| formula | symmetry | system | functional | remark | result |
|---|---|---|---|---|---|
| Sc₄AsSe₃ | I4/mmm, no. 139 | - | AM05 | - | density of states within about 0.2 eV of the Fermi level 0.489 states/eV per atom |
| Ag₈Ni | I4/mmm, no. 139 | +3% (001) biaxial strain | HSE12 | doubtful | density of states within about 0.2 eV of the Fermi level 0.232 states/eV per atom |
| Cr₄BC | I422, no. 97 | +1.6% (001) biaxial strain | LDA (VWN) | - | density of states within about 0.2 eV of the Fermi level 0.888 states/eV per atom |
| NdPd₂Sn₂ | I4/mmm, no. 139 | -3% uniaxial deformation along [100], cell otherwise fixed | HLE17 | doubtful | density of states within about 0.2 eV of the Fermi level 0.765 states/eV per atom; spin polarisation near the Fermi level 16.04 % |
| CeCoNiAs₂ | P4/nmm, no. 129 | - | PBEsol | doubtful | density of states within about 0.2 eV of the Fermi level 0.899 states/eV per atom |
| Sr₂Ni₃Ag₄ | Fmmm, no. 69 | - | PBEsol | - | density of states within about 0.2 eV of the Fermi level 0.487 states/eV per atom |
| CoPt₃ | P4/nmm, no. 129 | - | PBEsol | - | density of states within about 0.2 eV of the Fermi level 1.419 states/eV per atom; spin polarisation near the Fermi level -14.55 %; shear modulus (Hill average) 81.51 GPa; Young's modulus (Hill average) 222.3 GPa; elastic constant C11 445.9 GPa; elastic constant C12 160.9 GPa |
| CuZrP2 | P4/nmm | at 3 GPa | PBEsol | - | density of states within about 0.2 eV of the Fermi level 0.327 states/eV per atom |
| CrPt4NiP | P4/mmm | - | AM05 | - | density of states within about 0.2 eV of the Fermi level 0.889 states/eV per atom; spin polarisation near the Fermi level 85.38 %; largest spin moment on one atom 2.678 μB |
| Fe3Ni | P63/mmc | at 8 GPa | LDA | - | density of states within about 0.2 eV of the Fermi level 1.783 states/eV per atom; spin polarisation near the Fermi level 52.55 %; largest spin moment on one atom 0.793 μB |
| Zr₃Nb₃Ir₂ | Pmm2, no. 25 | same cell size and shape as Ti₃Nb₃Ir₂ | LDA | - | density of states within about 0.2 eV of the Fermi level 0.745 states/eV per atom |
| Mn₂NbTe₄ | C2/m, no. 12 | - | PBEsol | - | density of states within about 0.2 eV of the Fermi level 0.804 states/eV per atom; spin polarisation near the Fermi level -13.02 %; largest spin moment on one atom 3.187 μB |
| Ce₂SeH₄ | R-3m, no. 166 | - | r²SCAN | - | density of states within about 0.2 eV of the Fermi level 0.883 states/eV per atom; spin polarisation near the Fermi level 99.90 %; largest spin moment on one atom 0.948 μB |
| AlBiTe | Cmc2₁, no. 36 | same cell size and shape as AlBiSe | HSE06 | - | density of states within about 0.2 eV of the Fermi level 0.179 states/eV per atom |
| MoTe₂ | - | nanosheet | mBEEF | - | density of states within about 0.2 eV of the Fermi level 0.159 states/eV per atom |
| ScHfIrCo | F-43m, no. 216 | (110) plane strained biaxially by +2%, remaining dimensions unchanged | r²SCAN | - | density of states within about 0.2 eV of the Fermi level 0.316 states/eV per atom; mean Fermi velocity 5.071 10⁵ m/s; spin polarisation near the Fermi level 69.29 %; largest spin moment on one atom 1.490 μB |
| ZrTiVN₃ | P3m1, no. 156 | (0001) plane strained biaxially by +2.4%, remaining dimensions unchanged | r²SCAN | - | density of states within about 0.2 eV of the Fermi level 0.547 states/eV per atom; energy relative to the unstrained cell 21.04 meV/atom; mean in-plane stress, positive in tension 13.34 GPa |
| Hg2Mg2S3Te | P4mm | - | r²SCAN | - | density of states within about 0.2 eV of the Fermi level 0.162 states/eV per atom |
| Ni₂Te | Cmcm, no. 63 | - | optB86b-vdW | - | density of states within about 0.2 eV of the Fermi level 1.229 states/eV per atom |
| Hf₂IrSi₂ | P4/mbm, no. 127 | +4.5% [100]/[001] shear strain | r²SCAN | - | density of states within about 0.2 eV of the Fermi level 0.379 states/eV per atom; energy relative to the unstrained cell 13.58 meV/atom; shear stress 5.919 GPa |
| Ti₈W | I4/mmm, no. 139 | - | HSEsol | - | density of states within about 0.2 eV of the Fermi level 1.323 states/eV per atom |
| A15 Mo₃Ge | - | under an applied pressure of 6 GPa | r²SCAN | doubtful | density of states within about 0.2 eV of the Fermi level 0.487 states/eV per atom |
| BaCoZnAl | R3m, no. 160 | +3% (11-20) biaxial strain | OFR2 | - | density of states within about 0.2 eV of the Fermi level 0.814 states/eV per atom; mean Fermi velocity 3.088 10⁵ m/s |
| Co₇Au₂ | P-31m, no. 162 | same cell size and shape as Pd₇Au₂ | HSE12s | - | density of states within about 0.2 eV of the Fermi level 0.424 states/eV per atom; spin polarisation near the Fermi level -43.27 %; largest spin moment on one atom 2.571 μB |